Calculated properties

Within ωB97M-V//r2SCAN+rVV10, the reaction NH2* + iPrOH → OiPr* + NH3 (iPrOH = isopropanol) on amorphous Si3N4 with 4.3 NH2 and 4.3 NH per nm² (1.16 nm² cell) (remark: not checked against measurements; its edge-sharing tetrahedra may be unusually reactive; one patch of a glass that a learned potential made; the slab has a lower form) is found to have a ΔE_rxn (separated reactants → adsorbed products) of -1.26 eV, a reaction energy from the separated reactants to the separated products of -0.74 eV and an E_des of the gaseous product of 0.51 eV.
Within rev-vdW-DF2, the H-transfer step from adsorbed AlHCl2 to the Mo(110) surface, AlHCl2* → AlCl2* + H* (remark: this method puts whole depositions too far uphill) is found to have an energy of reaction with all species adsorbed separately of -0.24 eV.
Ni(CH3NC(CH3)NCH2)(Me-amd)_ad → Ni(Me-amd)_ad + CH3NC(CH3)NCH2_ad on a NiSi(111) slab with a mixed Ni/Si top layer (Me-amd: N,N'-dimethylacetamidinate) was studied in RPBE//rev-vdW-DF2 (remark: this method puts whole depositions too far uphill), where its energy of reaction with all species adsorbed separately equals -0.57 eV.
Within r2SCAN+rVV10//rev-vdW-DF2, the reaction AlH2* → AlH* + H* on Pt(111) (remark: this method puts whole depositions too far uphill; a bond is so stretched that an adsorbate may be little more than its pieces) is found to have an energy of reaction with all species adsorbed separately of -0.47 eV.
Within rev-vdW-DF2, scission of surface-bound CNH2 into surface-bound NH2 and a carbon adatom on the Al/Rh termination of RhAl(110) (remark: not checked against measurements) is found to have an energy of reaction with all species adsorbed separately of 0.88 eV.
The reaction BH2* → BH* + H* (decomposition of an adsorbed fragment; the group's H moves to a surface Si atom that is three or more bonds from its site, and its B atom bonds to a surface Si atom that is two bonds from its site) at the two atoms of one dimer (Si-BH2 and Si-H) on otherwise clean Si(001)-2×1, with one C atom just under the site (2.36 nm² cell) was studied in rev-vdW-DF2//r2SCAN+rVV10 (remark: not checked against measurements; the surface rearranged as it relaxed), where its reaction energy ΔE equals -0.15 eV.
the reaction Ti(N(CH3)2)2Cl* + AlH3Cl* → TiH(N(CH3)2)2Cl* + AlH2Cl* on Al-terminated γ-TiAl(110) was studied in rev-vdW-DF2 (remark: this method puts whole depositions too far uphill; a bond is so stretched that an adsorbate may be little more than its pieces), where its energy of reaction with all species adsorbed separately equals -0.21 eV.
Pt(CH3)* -> Pt(CH2)* + H* on PtSi(011) with Si termination, in the b < a < c setting was studied in r2SCAN+rVV10//rev-vdW-DF2 (remark: this method puts whole depositions too far uphill), where its energy of reaction with all species adsorbed separately equals -0.05 eV.
the reaction CH3NH* → CH2NH* + H* on N-terminated ε-TaN(10-11) was studied in optB88-vdW//rev-vdW-DF2 (remark: not checked against measurements), where its energy of reaction with all species adsorbed separately equals -0.81 eV.
the reaction CCHCH2CHC* + O* → CCHCHCHC* + OH* on Ir(111) was studied in rev-vdW-DF2 (remark: not checked against measurements), where its energy of reaction with all species adsorbed separately equals 0.38 eV.
CH3C(CH)NC(CH3)(O)O* → CH3C(CH)N* + CH3C(O)O* on Cu(111) was studied in r2SCAN+rVV10//rev-vdW-DF2 (remark: not checked against measurements), where its energy of reaction with all species adsorbed separately equals -0.77 eV.
Within r2SCAN+rVV10, the reaction [C4H8O]H* + HfCl4 → [C4H8O]HfCl3* + HCl at a full inhibitor layer of butanal (bound by butanal + H* → C4H9O*; 3.0 per nm²) on hydroxylated m-ZrO2(-111), bridging OH coverage 4.5 nm⁻² (1.33 nm² supercell) (remark: not checked against measurements; the separated products may be too high) is found to have a reaction energy from the separated reactants to the separated products of -1.39 eV.
Within r2SCAN+rVV10, the reaction AlMe3 → AlMe2* + Me* (AlMe3 = trimethylaluminium) at a full inhibitor layer of bis(dimethylamino)dimethylsilane (bound by SiMe2(NMe2)2 → SiC6H17N2* + ½ H2; 1.9 per nm²), less one molecule per cell, on bare Ru(0001) slab (1.57 nm² supercell) (remark: not checked against measurements) is found to have a ΔE_rxn (separated reactants → adsorbed products) of -2.43 eV.
Within r2SCAN+rVV10, the reaction O-H* + Hf(OtBu)4 → O-Hf(OtBu)3* + tBuOH (Hf(OtBu)4 = tetrakis(tert-butoxo)hafnium) on amorphous MoO3 with 4.1 OH per nm² (a model of molybdenum's native oxide) (1.46 nm² cell) (remark: not checked against measurements; one patch of a glass that a learned potential made) is found to have a ΔE_rxn (separated reactants → adsorbed products) of -1.95 eV.
the formation of SiHN(C(CH3)(NCH(CH3)2))(CH(CH3)2)* and H* from SiH2N(C(CH3)(NCH(CH3)2))(CH(CH3)2)* on the (0001) surface of cobalt was studied in r2SCAN+rVV10//rev-vdW-DF2 (remark: not checked against measurements; its magnetic state may differ from rev-vdW-DF2's), where its energy of reaction with all species adsorbed separately equals -0.15 eV.
The etch step (*Ge)(*GeH)2GeCl + HCl(g) → (*Ge)(*GeH)GeCl2 + *GeH2 (HCl breaking the Ge-Ge chain bond) on (110)-oriented germanium in which every top surface atom carries one H atom (1.36 nm² surface cell) was studied in rev-vdW-DF2//r2SCAN+rVV10 (remark: not checked against measurements), where its reaction energy from separated reactants to product equals 1.02 eV.
Within RPBE//rev-vdW-DF2, the reaction Ta(N(CH3)2)5* + H* → Ta(N(CH3)2)4* + HN(CH3)2* on Si-terminated TaSi2(10-12) (remark: this method puts whole depositions too far uphill) is found to have an energy of reaction with all species adsorbed separately of -0.94 eV.
Within HSE06-D3(BJ)//r2SCAN+rVV10, the reaction [C6H6N]* + Mo(MeCp)(CO)2(NO) → [C6H6N]Mo(MeCp)(CO)(NO)* + CO (Mo(MeCp)(CO)2(NO) = dicarbonyl(methylcyclopentadienyl)(nitrosyl)molybdenum) at a full inhibitor layer of aniline (bound by aniline + OH* → C6H6N* + H2O; 4.5 per nm²), less one molecule per cell, on a-Al2O3 (7.2 OH/nm²) (1.11 nm² supercell) (remark: not checked against measurements; one patch of a glass that a learned potential made; the slab has a lower form) is found to have a ΔE_rxn (separated reactants → adsorbed products) of 0.36 eV and a reaction energy from the separated reactants to the separated products of 0.48 eV.
Within r2SCAN+rVV10//rev-vdW-DF2, Br* + NH3* → HBr* + NH2* on Si-terminated C54-structured TiSi2(111) (remark: not checked against measurements) is found to have an energy of reaction with all species adsorbed separately of 0.89 eV.
Within optB88-vdW//r2SCAN+rVV10, the reaction Ge-H* + SiH4 → Ge-SiH3* + H2 on (2×1)-reconstructed Si0.5Ge0.5(100) with each dimer atom capped by one H (1.22 nm² supercell) (remark: not checked against measurements; one random arrangement of the alloy) is found to have a ΔE_rxn (separated reactants → adsorbed products) of -0.41 eV, a reaction energy from the separated reactants to the separated products of -0.36 eV and an E_des of the gaseous product of 0.05 eV.
Within optB88-vdW//rev-vdW-DF2, the reaction CH3N(CH3)CH2CN(CH3)CH3* → CH3N(CH3)CCH2* + N(CH3)2* on Al/Ni-terminated NiAl(110) (remark: not checked against measurements) is found to have an energy of reaction with all species adsorbed separately of -0.10 eV.
The reaction SiCl2(g) → SiCl2* (addition to dangling bonds; the Si atom bridges the two sites) at the two atoms of one dimer (bare Si and bare Si) on 2×1-reconstructed Si(001), otherwise H-terminated (2.36 nm² surface cell) was studied in rev-vdW-DF2//r2SCAN+rVV10 (remark: not checked against measurements), where its reaction energy relative to the separated reactants equals -2.38 eV.
surface decomposition of CH3I* to CH3* + I* on the Si termination of Mo3Si(110) was studied in RPBE//rev-vdW-DF2 (remark: not checked against measurements), where its energy of reaction with all species adsorbed separately equals -1.11 eV.
the Ru(CO)4_ads → Ru(CO)3_ads + CO_ads step on the Ru/Si-terminated surface of CsCl-type RuSi(110) was studied in r2SCAN+rVV10//rev-vdW-DF2 (remark: this method puts whole depositions too far uphill), where its energy of reaction with all species adsorbed separately equals -0.40 eV.